DFT results

| Formula | Functional | Remark | Migration barrier of the W vacancy [eV] | Migration barrier of the W self-interstitial [eV] |
|---|---|---|---|---|
| W self-diffusion in bulk bcc W | DFT-PBEsol | the same calculation in r2SCAN missed its lab check | 1.76 | 0.00 |